Calculations on tetragonal Tl6SeCl4 in No. 128 with G₀W₀@r2SCAN (with r2SCAN's spin-orbit coupling added) yield a calculated lowest direct energy gap at the G0W0 level including spin–orbit interaction of 2.34 eV and a calculated ΔE_g (direct minus fundamental, SOC-corrected G0W0) of 0.00 eV.
With G₀W₀@r2SCAN (with r2SCAN's spin-orbit coupling added), we obtain for rhombohedral Ba4N2HCl in No. 166 a calculated lowest direct energy gap at the G0W0 level including spin–orbit interaction of 2.14 eV and a calculated ΔE_g (direct minus fundamental, SOC-corrected G0W0) of 0.05 eV.
With G₀W₀@r2SCAN (without spin-orbit coupling, for such light atoms), we obtain for orthorhombic LiPH2 in No. 44 a calculated lowest direct energy gap at the G0W0 level including spin–orbit interaction of 4.96 eV and a calculated ΔE_g (direct minus fundamental, SOC-corrected G0W0) of 0.36 eV.
With G₀W₀@r2SCAN (with r2SCAN's spin-orbit coupling added), we obtain for rhombohedral Na5CaSnSb in No. 160 a calculated lowest direct energy gap at the G0W0 level including spin–orbit interaction of 0.92 eV and a calculated ΔE_g (direct minus fundamental, SOC-corrected G0W0) of 0.18 eV.
Calculations on hexagonal RbMgI3 in No. 194 with G₀W₀@r2SCAN (with r2SCAN's spin-orbit coupling added) yield a calculated lowest direct energy gap at the G0W0 level including spin–orbit interaction of 5.26 eV and a calculated ΔE_g (direct minus fundamental, SOC-corrected G0W0) of 0.15 eV.
With G₀W₀@r2SCAN (with r2SCAN's spin-orbit coupling added), we obtain for Ca4I3Cl5 in R3 a calculated lowest direct energy gap at the G0W0 level including spin–orbit interaction of 6.60 eV and a calculated ΔE_g (direct minus fundamental, SOC-corrected G0W0) of 0.00 eV.
With G₀W₀@r2SCAN (with r2SCAN's spin-orbit coupling added), we obtain for monoclinic HgCdCr2O8 in No. 12 a calculated lowest direct energy gap at the G0W0 level including spin–orbit interaction of 3.50 eV and a calculated ΔE_g (direct minus fundamental, SOC-corrected G0W0) of 0.04 eV.
Calculations on tetragonal Ac2O2Te in No. 139 with G₀W₀@r2SCAN (with r2SCAN's spin-orbit coupling added) yield a calculated lowest direct energy gap at the G0W0 level including spin–orbit interaction of 3.35 eV and a calculated ΔE_g (direct minus fundamental, SOC-corrected G0W0) of 0.09 eV.
With G₀W₀@r2SCAN (with r2SCAN's spin-orbit coupling added), we obtain for monoclinic Si6IBr2 in No. 12 a calculated lowest direct energy gap at the G0W0 level including spin–orbit interaction of 2.39 eV and a calculated ΔE_g (direct minus fundamental, SOC-corrected G0W0) of 0.51 eV.
With G₀W₀@r2SCAN (with r2SCAN's spin-orbit coupling added), we obtain for orthorhombic BiMgO2Cl in No. 63 a calculated lowest direct energy gap at the G0W0 level including spin–orbit interaction of 5.37 eV and a calculated ΔE_g (direct minus fundamental, SOC-corrected G0W0) of 0.41 eV.
With G₀W₀@r2SCAN (with r2SCAN's spin-orbit coupling added), we obtain for tetragonal NaBiCr2O8 in No. 119 a calculated lowest direct energy gap at the G0W0 level including spin–orbit interaction of 4.10 eV and a calculated ΔE_g (direct minus fundamental, SOC-corrected G0W0) of 0.12 eV.
Calculations on Tl5(HPO3)(PO4) in P1 with G₀W₀@r2SCAN (with r2SCAN's spin-orbit coupling added) yield a calculated lowest direct energy gap at the G0W0 level including spin–orbit interaction of 4.43 eV and a calculated ΔE_g (direct minus fundamental, SOC-corrected G0W0) of 0.16 eV.
With G₀W₀@r2SCAN (with r2SCAN's spin-orbit coupling added), we obtain for trigonal BaSrNH in No. 156 a calculated lowest direct energy gap at the G0W0 level including spin–orbit interaction of 2.96 eV and a calculated ΔE_g (direct minus fundamental, SOC-corrected G0W0) of 0.15 eV.
Calculations on LiAsTe2 in Fd-3m with G₀W₀@r2SCAN (with r2SCAN's spin-orbit coupling added) yield a calculated lowest direct energy gap at the G0W0 level including spin–orbit interaction of 1.51 eV and a calculated ΔE_g (direct minus fundamental, SOC-corrected G0W0) of 0.33 eV.
With G₀W₀@r2SCAN (with r2SCAN's spin-orbit coupling added), we obtain for tetragonal RbBiF4 in No. 123 a calculated lowest direct energy gap at the G0W0 level including spin–orbit interaction of 7.28 eV and a calculated ΔE_g (direct minus fundamental, SOC-corrected G0W0) of 1.52 eV.
Calculations on LaBiSb2O8 in C2 with G₀W₀@r2SCAN (with r2SCAN's spin-orbit coupling added) yield a calculated lowest direct energy gap at the G0W0 level including spin–orbit interaction of 4.60 eV and a calculated ΔE_g (direct minus fundamental, SOC-corrected G0W0) of 0.06 eV.
With G₀W₀@r2SCAN (with r2SCAN's spin-orbit coupling added), we obtain for cubic Na3SbSe4 a calculated lowest direct energy gap at the G0W0 level including spin–orbit interaction of 2.48 eV and a calculated ΔE_g (direct minus fundamental, SOC-corrected G0W0) of 0.00 eV.
With G₀W₀@r2SCAN (with r2SCAN's spin-orbit coupling added), we obtain for Ca2AsCl in R-3m a calculated lowest direct energy gap at the G0W0 level including spin–orbit interaction of 2.60 eV and a calculated ΔE_g (direct minus fundamental, SOC-corrected G0W0) of 0.00 eV.
With G₀W₀@r2SCAN (with r2SCAN's spin-orbit coupling added), we obtain for K2NiF4-type Ba2PbO4 a calculated lowest direct energy gap at the G0W0 level including spin–orbit interaction of 3.33 eV and a calculated ΔE_g (direct minus fundamental, SOC-corrected G0W0) of 0.63 eV.
With G₀W₀@r2SCAN (with r2SCAN's spin-orbit coupling added), we obtain for rhombohedral MgInCl3 in No. 160 a calculated lowest direct energy gap at the G0W0 level including spin–orbit interaction of 5.74 eV and a calculated ΔE_g (direct minus fundamental, SOC-corrected G0W0) of 0.00 eV.
Calculations on triclinic Ca2CrN3 in No. 2 with G₀W₀@r2SCAN (without spin-orbit coupling, for such light atoms) yield a calculated lowest direct energy gap at the G0W0 level including spin–orbit interaction of 1.83 eV and a calculated ΔE_g (direct minus fundamental, SOC-corrected G0W0) of 0.09 eV.
With G₀W₀@r2SCAN (with r2SCAN's spin-orbit coupling added), we obtain for rhombohedral LiBi2NbO6 in No. 146 a calculated lowest direct energy gap at the G0W0 level including spin–orbit interaction of 4.02 eV and a calculated ΔE_g (direct minus fundamental, SOC-corrected G0W0) of 0.06 eV.
Calculations on orthorhombic RbSb3O4Cl2 in No. 38 with G₀W₀@r2SCAN (with r2SCAN's spin-orbit coupling added) yield a calculated lowest direct energy gap at the G0W0 level including spin–orbit interaction of 3.87 eV and a calculated ΔE_g (direct minus fundamental, SOC-corrected G0W0) of 0.23 eV.
With G₀W₀@r2SCAN (with r2SCAN's spin-orbit coupling added), we obtain for monoclinic SrHg2O2 in No. 12 a calculated lowest direct energy gap at the G0W0 level including spin–orbit interaction of 3.35 eV and a calculated ΔE_g (direct minus fundamental, SOC-corrected G0W0) of 0.36 eV.
With G₀W₀@r2SCAN (with r2SCAN's spin-orbit coupling added), we obtain for monoclinic Na3BiO4 in No. 13 a calculated lowest direct energy gap at the G0W0 level including spin–orbit interaction of 3.38 eV and a calculated ΔE_g (direct minus fundamental, SOC-corrected G0W0) of 0.09 eV.
With G₀W₀@r2SCAN (with r2SCAN's spin-orbit coupling added), we obtain for Ag2VO2(AsO4) in P-1 a calculated lowest direct energy gap at the G0W0 level including spin–orbit interaction of 3.19 eV and a calculated ΔE_g (direct minus fundamental, SOC-corrected G0W0) of 0.04 eV.
Calculations on K2RuPbH6 in Fm-3m with G₀W₀@r2SCAN (with r2SCAN's spin-orbit coupling added) yield a calculated lowest direct energy gap at the G0W0 level including spin–orbit interaction of 1.15 eV and a calculated ΔE_g (direct minus fundamental, SOC-corrected G0W0) of 0.07 eV.
With G₀W₀@r2SCAN (with r2SCAN's spin-orbit coupling added), we obtain for chalcopyrite-type ZnSiP2 a calculated lowest direct energy gap at the G0W0 level including spin–orbit interaction of 2.19 eV and a calculated ΔE_g (direct minus fundamental, SOC-corrected G0W0) of 0.00 eV.
With G₀W₀@r2SCAN (with r2SCAN's spin-orbit coupling added), we obtain for monoclinic K2SnSiH6 in No. 6 a calculated lowest direct energy gap at the G0W0 level including spin–orbit interaction of 3.65 eV and a calculated ΔE_g (direct minus fundamental, SOC-corrected G0W0) of 0.11 eV.
With G₀W₀@r2SCAN (with r2SCAN's spin-orbit coupling added), we obtain for monoclinic Na2Pb2O3 in No. 12 a calculated lowest direct energy gap at the G0W0 level including spin–orbit interaction of 4.04 eV and a calculated ΔE_g (direct minus fundamental, SOC-corrected G0W0) of 0.19 eV.
Calculations on CsCl-type TlI in No. 221 with G₀W₀@r2SCAN (with r2SCAN's spin-orbit coupling added) yield a calculated lowest direct energy gap at the G0W0 level including spin–orbit interaction of 2.82 eV and a calculated ΔE_g (direct minus fundamental, SOC-corrected G0W0) of 0.85 eV.
Calculations on Na2TlSbS4 in P-421c with G₀W₀@r2SCAN (with r2SCAN's spin-orbit coupling added) yield a calculated lowest direct energy gap at the G0W0 level including spin–orbit interaction of 3.50 eV and a calculated ΔE_g (direct minus fundamental, SOC-corrected G0W0) of 0.21 eV.